With r2SCAN, we obtain for ordered SrIn1.5Al0.5 (Cm) a Sr 4d PDOS at EF (states/eV/Sr atom) of 0.24, an In 5s PDOS at EF (states/eV/In atom) of 0.048, an In 5p PDOS at EF (states/eV/In atom) of 0.18 and an Al 3p PDOS at EF (states/eV/Al atom) of 0.21.
With r²SCAN+rVV10, we obtain for C7H8O5 (C2/c) an energy above the ground-state hull of 232 meV atom⁻¹, a cohesive energy Ec of 4.86 eV atom⁻¹ and a crystallographic density Dx of 1.66 g/cm3.
With HSE06, we obtain for Co6O5F7 (P1) a calculated energy band gap of 1.72 eV.
With HSE06, we obtain for SrMgCr2O8 (P-3m1) a calculated energy band gap of 3.93 eV.